Calculated properties

We ran rev-vdW-DF2//r²SCAN+rVV10 on SiMe3(NHSiMe3) adsorbed on a free monolayer of WSe2 (molecularly adsorbed at 0.66 per nm²) (remark: not checked against measurements) and found that its adsorption energy (negative if bound) is -0.51 eV. We ran optB88-vdW//rev-vdW-DF2 on atomic I adsorbate on Si-terminated TaSi2(10-12) with a preadsorbed Si density of 11.8 per nm² (periodic surface cell of 1.53 square nanometres) (remark: the same calculation in rev-vdW-DF2 missed its lab check on clean surfaces) and found that its adsorption energy E_ads (negative = bound) is -2.65 eV. We ran LAK on r²SCAN geometries on an O atom (bonded to 1 In and 2 Ga; 3.68 Å from the defect) at interstitial H (charge -1; as a hydroxyl; nearest metals In at 2.8 Å, In at 2.8 Å, In at 3.0 Å, In at 3.0 Å and In at 3.2 Å) in amorphous In-Ga-O with In:Ga = 2:1 (remark: such values missed their lab check; a learned potential made the glass; metals trap two of the electrons, and in HSE06 such forms are almost never as stable as charge +1; includes a lasting rearrangement of the glass) and found that its nuclear quadrupole coupling constant C_Q of ¹⁷O is 5.46 MHz. We ran RPBE//rev-vdW-DF2 on adsorbed MoBr on the Si-terminated (110) surface of Mo3Si at a preadsorbed Si coverage of 14.8 atoms nm⁻² (periodic surface cell of 1.35 square nanometres) (remark: the same calculation in rev-vdW-DF2 missed its lab check on clean surfaces; the surface itself rearranges; the layer has a lower arrangement that the search missed) and found that its E_form (ref. Mo(s), HBr(g), H2(g)) is -1.15 eV and its adsorption energy difference from the bare surface (positive if weaker) is -0.40 eV. When I-covered W(110) at a coverage of 3.5 I atoms/nm², starting from the clean surface (in-plane supercell area: 0.85 nm2) is calculated with rev-vdW-DF2//r²SCAN+rVV10 (remark: r2SCAN+rVV10 missed its lab check on level shifts), the electronic work function is 4.18 eV and the Δφ vs. the unmodified surface is -0.82 eV. When a 6-atom Nb cluster on bare θ-TaN(0001), ending in Ta (unreacted with the surface) is calculated with r²SCAN+rVV10 (remark: this method missed its lab check; a larger cell may hold a lower, longer shape; the program warned about an electronic state; the slab's magnetism may be an artefact), the energy change on going from the flat-lying to the heaped or upright form is 0.37 eV. When a complex of O at an interstitial site and S on a lattice site in elemental silicon (Si) (total magnetic moment 0 μB for q = +2 and 1 μB for q = +1) is calculated with DD-r²SCAN (remark: such values missed their lab check), the reorganization energy in charge state +2, from the optimized geometry of charge state +1 is 0.24 eV, the S_HR in charge state +2, from the geometry of charge state +1 is 10, the effective mode energy in charge state +2, one-dimensional +2/+1 configuration coordinate is 23 meV, the reorganization energy in charge state +1, from the optimized geometry of charge state +2 is 0.16 eV, the S_HR in charge state +1, from the geometry of charge state +2 is 8.0 and the effective mode energy in charge state +1, one-dimensional +2/+1 configuration coordinate is 20 meV. We ran PBEsol on rescaled r²SCAN geometries on a freestanding NW (wire axis ∥ [110], D = 0.44 nm) of Mo3Al [No. 223] (modeled as a periodic Al2Mo5 cell of 7 atoms) (remark: not checked against measurements) and found that its excess energy with respect to bulk at 0 K with metallic aluminum as the reference for surplus atoms is 2.601 eV per atom and its surface energy per nominal area at 0 K (excess atoms referenced to Al metal) is 3.06 J/m². We ran r²SCAN on r²SCAN+rVV10 geometries on intact adsorbed MoF6 on HfO2(-111) (monoclinic, hydroxylated, 2.3 terminal OH + 2.3 bridging OH + 2.3 H2O per nm²) (adsorbed at an areal density of 0.76/nm²) (remark: a bond of the surface opens) and found that its ΔVL on adsorption with respect to the adsorbate-free substrate is 0.64 eV. When polar orthorhombic (Pca21) Hf0.5Zr0.5O2 with Ge on 3.12% of the cation sites and Ce on 3.12% of the cation sites (stress-free, one quasi-random Hf15Zr15GeCeO64 cell, uniform polarization reversal through the tetragonal structure) is calculated with r²SCAN+rVV10 (remark: not checked against measurements), the switching barrier E_b is 33.6 meV per formula unit, the energy offset of the reversed-polarization state from the starting state, without dopant migration is -5.1 meV per formula unit and the c-axis spontaneous polarization, half the polarization change on switching is 48.4 μC cm⁻². When the band of the Si-O stretch of OH bonded to Al and Si (one mode per cell) at the reacting site after the step Al-O-H* + HfCl4 → Al-O-HfCl3* + HCl (earlier: AlMe3 monomer binds at O-H and loses Me as CH4, then H2O replaces the grafted group's Me with OH, releasing CH4 (twice)) on (101) surface of α-cristobalite SiO2 with 4.9 Q³ silanols/nm² (slab model with a cell area of 1.6 nm²) is calculated with DFT-PBEsol (remark: not checked against measurements; the product may have lower forms), the infrared intensity I_⊥ (per cell, field perpendicular to the surface plane) is 61 km/mol. When the germanium (110) surface, fully hydrogen-terminated with one H per top Ge atom, after adsorbing 4.4 HF per nm² (in-plane supercell area: 1.36 nm2) is calculated with rev-vdW-DF2//r²SCAN+rVV10 (remark: a rebuilt layer, which a real surface needn't reach; r2SCAN+rVV10 missed its lab check on level shifts), the vacuum level offset between the modified and unmodified surfaces (modified minus unmodified), referenced to the bulk-like region of the slab is 0.52 eV. We ran r²SCAN+rVV10//rev-vdW-DF2 on the reaction Zn(C2H5)(dmap)* → Zn(C2H5)* + dmap* on Ni(111) (dmap: 1-dimethylamino-2-propoxide) (remark: this method puts whole depositions too far uphill) and found that its reaction energy with each species adsorbed separately is -0.39 eV. We ran DFT (r2SCAN) on a Ga atom (bonded to 4 O at 1.84 to 1.87 Å) in amorphous In-Ga oxide (In:Ga = 1:2) (defect-free, quenched sample 5) (remark: such values missed their lab check; a learned potential made the glass) and found that its C_Q(⁷¹Ga) is -18.3 MHz and its EFG tensor asymmetry is 0.46. When the reaction Rh(acac)(cod)* + O* → Rh(acac)* + cyclo[CH(O)CH2CH2CHCHCH2CH2CH]* on Rh(100) (acac: acetylacetonate, cod: 1,5-cyclooctadiene) is calculated with harmonic transition-state theory on optB88-vdW//rev-vdW-DF2 (remark: the same calculation in rev-vdW-DF2 missed its lab check on barriers; close to its periodic image, so may depend on the cell's size; only an estimate, as no saddle converged), the log10 of the forward rate constant in s⁻¹ at 200 °C, per site at unit coverages is -9.7, the log10 of the forward rate constant in s⁻¹ at 300 °C, per site at unit coverages is -5.7, the log10 of the forward rate constant in s⁻¹ at 400 °C, per site at unit coverages is -3.0 and the base-10 logarithm of the per-site reverse rate constant in s⁻¹ at 300 °C and unit coverages is -1.3. We ran r²SCAN on r²SCAN+rVV10 geometries on a C atom (bonded to 3 H and C; one of 2 alike) of intact adsorbed AlMe2(OiPr) on TiN(111) with NH adsorbed at 100% of the lattice positions that the next N atoms would occupy (adsorbed at an areal density of 1.08/nm²) (remark: an idealized termination) and found that its Bader effective charge of carbon in the ground state is 0.02 e. When the reaction of SiF3NH2 with NH3 to form SiF2(NH2)2 and HF in the gas phase is calculated with transition-state theory with Eckart tunneling on PBE0-D3(BJ)//ωB97X-D3(BJ) (remark: the same calculation in ωB97M-V missed its lab check on rates), the decadic logarithm of the reaction rate constant in cm³ per molecule per second at 100 °C in the high-pressure limit is -25.4, the decadic logarithm of the reaction rate constant in cm³ per molecule per second at 200 °C in the high-pressure limit is -23.0, the decadic logarithm of the reaction rate constant in cm³ per molecule per second at 300 °C in the high-pressure limit is -21.4 and the decadic logarithm of the reaction rate constant in cm³ per molecule per second at 400 °C in the high-pressure limit is -20.3. When an O atom (bonded to 1 In and 2 Ga; 3.98 Å from the defect) at interstitial H (charge +1; as a hydroxyl; nearest metals Ga at 2.4 Å, In at 2.6 Å, Zn at 2.7 Å, Ga at 2.9 Å and Zn at 3.4 Å) in InGaZnO4 (amorphous, low density, 5.24 g/cm³) is calculated with DFT (r2SCAN) (remark: such values missed their lab check; a learned potential made the glass), the nuclear quadrupole coupling constant C_Q of ¹⁷O is 4.11 MHz and the EFG tensor asymmetry is 0.72. When the Si–H bond of the SiGe model cluster SiH(GeH3)2–H oxidized by aqueous CH3C(O)OOH in the presence of HF (extra explicit H2O: 3, etchant: 1 M and preassociated, oxidation: single-step) is calculated with ωB97M-V/SMD//B3LYP-D4 (remark: this method missed its lab check), the ΔG_RC relative to isolated reactants (T = 25 °C) is 28.5 kJ/mol, the free energy of activation relative to isolated reactants at 25 °C for silicon–oxygen and hydrogen–oxygen bond formation with silicon–hydrogen and oxygen–oxygen bond cleavage and transfer of 4 H is 142.2 kJ/mol and the Gibbs energy ΔG of the post-reactive complex relative to the reactants at infinite separation (25 °C) is -391.8 kJ/mol. We ran hybrid DFT (HSE06) on P on Li's site in ferroelectric LiNbO3 [R3c] (with the pure elements as reservoirs) (remark: not checked against measurements) and found that its formation energy with the Fermi level at midgap is -0.67 eV. When polar orthorhombic ZrO2 (space group Pca2_1) with 6.25% of the cations replaced by Sr and 6.25% by Mo (stress-free, one SQS (Zr28Sr2Mo2O64), homogeneous switching, polar layers become spacers and spacers become polar) is calculated with r²SCAN+rVV10 (remark: not checked against measurements), the switching barrier E_b is 14.9 meV per formula unit, the energy offset of the reversed-polarization state from the starting state, without dopant migration is -5.6 meV per formula unit and the c-axis spontaneous polarization, half the polarization change on switching is 51.0 μC cm⁻². We ran HSE06 on r²SCAN geometries on an O atom (bonded to 2 Ga and 1 Zn; 3.17 Å from the defect) at interstitial H (charge -1; as a hydroxyl; nearest metals Ga at 2.4 Å, Zn at 2.4 Å, Zn at 2.5 Å, Ga at 3.0 Å and Ga at 3.4 Å) in amorphous Ga-Zn-O with Ga:Zn = 2:1 (remark: such values missed their lab check; a learned potential made the glass; metals trap two of the electrons; includes a lasting rearrangement of the glass) and found that its nuclear quadrupole coupling constant C_Q of ¹⁷O is 5.34 MHz. When polar orthorhombic HfO2 (space group Pca2_1) with 12.5% of the cations replaced by Y and 6.25% by W (0 GPa, Hf26Y4W2O64 quasirandom supercell, single configuration) is calculated with DFT-PBEsol (remark: not checked against measurements), the Hill average of the bulk modulus, K_H is 190 GPa and the shear modulus (Voigt–Reuss–Hill average) is 98 GPa. When a Ga atom (bonded to 4 O at 1.75 to 1.91 Å) in amorphous Ga-Zn-O with Ga:Zn = 5:1 (defect-free quenched configuration #4) is calculated with HSE06 on r²SCAN geometries (remark: such values missed their lab check; a learned potential made the glass), the C_Q(⁷¹Ga) is -27.1 MHz.